Simulation summary

Those unreacted O-H bonds that were held in place (2 per cell) around the step O-H* + Si(nPr)(OMe)3 → O-Si(nPr)(OMe)2* + MeOH on (101)-oriented alpha-cristobalite SiO2 with 4.9 Q3 Si-OH surface sites per nm² (1.6 nm² supercell) was studied in finite-field PBEsol (remark: not checked against measurements; each bond is taken as a local mode), where its summed infrared intensity of their stretches (before the step, field normal to the surface) equals 12 km/mol. Within finite-field PBEsol, those unreacted Si-H bonds that were held in place (8 per cell) around the step SiH2Cl2(g) → SiHCl2* + H* (at two bonded surface atoms (bare Ge and bare Ge)) on H/Si(110) (H-capped everywhere but the reacting site) (1.3 nm² supercell) (remark: not checked against measurements; each bond is taken as a local mode) is found to have a summed infrared intensity of their stretches (before the step, field normal to the surface) of 57 km/mol. Those unreacted As-H bonds that were held in place (6 per cell) around the step O-H* + SiMe3(NMe2) → O-SiMe3* + HNMe2 on GaAs(110) passivated with one OH group on every outermost Ga and one H atom on every outermost As (1.4 nm² supercell) was studied in finite-field PBEsol (remark: not checked against measurements; the product may have lower forms; each bond is taken as a local mode), where its summed infrared intensity of their stretches (after the step, field normal to the surface) equals 11 km/mol.